First-principles data

When a B dopant on a Zn site in wurtzite zinc monosulfide (substituted fraction x = 1/18) is calculated with r2SCAN+rVV10 (remark: doubtful), the net spin moment of the cell is 0.250 μB and the largest spin moment on one atom is 0.035 μB. When As substituting for S (site 3 of 4) in Sn5S8Se2 (P-3m1) (1 in 24) is calculated with r2SCAN+rVV10, the net spin moment of the cell is 1 μB and the largest spin moment on one atom is 0.389 μB. We ran DFT (r2SCAN) on a Cl dopant on an O site in SrLa2RuO6 (R-3) (substituted fraction x = 1/24) and found that its net spin moment of the cell is 7 μB and its largest spin moment on one atom is 1.333 μB. We ran BEEF-vdW on a Sb dopant on a Se site in P2Se (P21/m) (substituted fraction x = 1/8) (remark: doubtful: the moment doesn't fit the electron count, so bands are partly filled on this k-mesh) and found that its net spin moment of the cell is 0.702 μB and its largest spin moment on one atom is 0.145 μB. We ran TM on the neutral Cu interstitial in MnSn4Te5 (I4) (30-site supercell) (remark: not the ground state; doubtful: the moment doesn't fit the electron count, so bands are partly filled on this k-mesh) and found that its net spin moment of the cell is 14.88 μB and its largest spin moment on one atom is 4.223 μB. We ran DFT-LDA on P substituting for C in LaCO (C2/m) (1 in 8) (remark: doubtful: the moment doesn't fit the electron count, so bands are partly filled on this k-mesh) and found that its net spin moment of the cell is 0.848 μB and its largest spin moment on one atom is 0.326 μB. We ran r2SCAN+rVV10 on a neutral Ga vacancy (site 2 of 2) in Ga3Al4N7 (C2/m) (42-atom cell) and found that its net spin moment of the cell is 3 μB and its largest spin moment on one atom is 0.278 μB. When a Sn dopant on a Nb site in Mg2ScNbO6 (R3) (substituted fraction x = 1/4) is calculated with DFT (r2SCAN), the net spin moment of the cell is 1 μB and the largest spin moment on one atom is 0.115 μB.